[HSE06 on r²SCAN+rVV10 geometries] wurtzite ZnS doped with 25% Mg on the cation sites, stress-free, one quasi-random Zn36Mg12S48 cell (remark: this method missed its lab check): calculated band gap (counting any defect levels) = 3.72 eV
[DFT-r2SCAN] Y,Mo co-doped antipolar orthorhombic Pbca Hf0.5Zr0.5O2 with 12.5% Y and 6.25% Mo on the cation sites, stress-free, one quasi-random Hf13Zr13Y4Mo2O64 cell (remark: not checked against measurements): calculated band gap (counting any defect levels) = 2.12 eV
[HSE06 on r²SCAN+rVV10 geometries] perovskite SrHfO3 supercell of 8 formula units with 1 Hf replaced by In and another 1 by Nb, lowest arrangement found, stress-free, space group P-1 (remark: not checked against measurements): calculated band gap = 4.33 eV
[HSE06 on r²SCAN+rVV10 geometries] polar orthorhombic (Pca21) ZrO2 with Be on 3.12% of the cation sites and compensating vacancies on 1.56% of the O sites, clamped to the polar phase's (111) plane at +2% biaxial strain, in its own lowest orientation, one quasi-random Zr31BeO63 cell (remark: not checked against measurements): calculated band gap (counting any defect levels) = 5.30 eV
[HSE06 on r²SCAN+rVV10 geometries] antipolar orthorhombic (Pbca) Hf0.5Zr0.5O2 with Ba on 3.12% of the cation sites and W on 3.12% of the cation sites, stress-free, one quasi-random Hf15Zr15BaWO64 cell (remark: not checked against measurements): calculated band gap (counting any defect levels) = 3.50 eV
[G0W0@PBEsol on r²SCAN+rVV10 geometries] perovskite phase of BaTiO3, (001) film clamped to the lattice of LaNiO3, space group P4mm (remark: not checked against measurements): calculated band gap = 4.00 eV
[HSE06 on r²SCAN+rVV10 geometries] Pca2₁ HfO2 with 12.5% Sc on cation sites, compensated by vacancies on 3.12% of O sites, (111) film at -2% biaxial strain, one quasi-random Hf28Sc4O62 cell, uniform polarization reversal with the polar and spacer layers swapping roles: calculated band gap (at the transition state) = 4.73 eV
[DFT (LDA)] monoclinic P21/c HfO2 with 6.25% La substitution on the cation sublattice and, on the O sublattice, 1.56% charge-compensating plus 1.56% uncompensated vacancies, stress-free, one quasi-random Hf30La2O62 cell (remark: not checked against measurements): calculated band gap (counting any defect levels) = 0.29 eV
[DFT-HSE06] phosphorus-substituted GaN in the wurtzite structure at an anion-site concentration of 8.33%, stress-free, Ga48P4N44 cell (remark: this method missed its lab check): calculated band gap (counting any defect levels) = 2.76 eV
[HSE06 on r²SCAN+rVV10 geometries] rock salt Al0.67Sc0.33N with P on 4.17% of the anion sites, stress-free, one quasi-random Al32Sc16P2N46 cell (remark: this method missed its lab check): calculated band gap (counting any defect levels) = 1.95 eV
[DFT-PBEsol] tetragonal (P42/nmc) Hf0.5Zr0.5O2 with Ba on 6.25% of the cation sites and W on 6.25% of the cation sites, stress-free, one quasi-random Hf14Zr14Ba2W2O64 cell (remark: not checked against measurements; the tetragonal cell is distorted, and is tetragonal only on average): calculated band gap (counting any defect levels) = 2.84 eV
[rev-vdW-DF2] a bilayer of α-In2Se3-type Al2Se3 (fourfold side down) on α-In2Se3-type Al2Se3 (fourfold side up) in AcBbA BcCaB stacking, sites lettered from the bottom, anions in capitals (remark: not checked against measurements): calculated band gap = 1.53 eV
[HSE06 on r²SCAN+rVV10 geometries] wurtzite GaN alloyed with Zn and Sn at 12.5% and 12.5% of the cation sites, respectively, stress-free, one quasi-random Ga36Zn6Sn6N48 cell, lowest unconstrained path found for polarization reversal in 48 formula units: calculated band gap (at the transition state) = 1.61 eV
[r²SCAN+rVV10] GaSe-type Ga2SeTe homobilayer with Te-terminated inner faces and Se-terminated outer faces in AbbA BaaB stacking, Ga pairs in the middle of each layer, sites lettered from the bottom, anions in capitals (remark: not checked against measurements): calculated band gap = 1.52 eV
[HSE06 on r²SCAN+rVV10 geometries] polar orthorhombic Hf0.5Zr0.5O2 (space group Pca2₁), (011) film at -3% biaxial strain, one quasi-random Hf16Zr16O64 cell, uniform polarization reversal with the polar and spacer layers swapping roles: calculated band gap (at the transition state) = 5.83 eV
[HSE06 on r²SCAN+rVV10 geometries] wurtzite GaN with Zn on 8.33% of the cation sites and Ti on 8.33% of the cation sites, (0001) film at -2% biaxial strain, one quasi-random Ga40Zn4Ti4N48 cell, uniform polarization reversal through the layered hexagonal structure: calculated band gap (at the transition state) = 2.96 eV